Computed values

Formula, Symmetry, Theory, Remark, Formation energy referenced to the I41md phases of HfVO4 and HfTiO4 [meV atom⁻¹]
Hf2TiVO8, No. 44, TPSS, doubtful: it includes the strain energy of another functional's geometry, 11.77